DFT results

HF/Ge(100) at a coverage of 1.6 HF per nm² (starting from the clean p(2×2) buckled-dimer surface), recoil ejection of F from the surface, kick along the outward normal to the F atom, which has 1 F-Ge bond to the surface and is outermost, 1.28 nm² cell at 0 K, one trajectory after a recoil of 5.227 eV | r2SCAN molecular dynamics | maximum force opposing ejection of the F atom 3.15 eV/Å | height gained by the fluorine atom at the force maximum 0.45 Å | polar emission angle as the F comes clear of the surface 14 deg | in-plane E<sub>k</sub> of the F recoil as it escapes the surface 0.05 eV | instantaneous kinetic energy of the substrate atoms as the F breaks clear 0.11 eV | maximum substrate atom displacement at the moment of F escape 0.32 Å